compound, case, method, remark, energy to move that N into the electrode [eV]
short-circuited RuAl(110)/wurtzite AlN(0001)/RuAl(110) capacitor, "8 cation planes thick, CsCl-type RuAl strained to fit the film, abrupt single-domain model, polarized from bottom to top, with one N moved from the film's outermost layer into the electrode at the top interface, one per 83 Å², neutral cell", RPBE on r²SCAN+rVV10 geometries, not checked against measurements; the electrode is strained by up to 6.2%; an electrode reconstructed, 2.62